crystal  method  remark  surface d-band centre of Pd, referenced to the Fermi energy [eV]
pseudomorphic 2 ML Pd/Mo(110)  r2SCAN+rVV10  the added element's arrangement is assumed  -1.67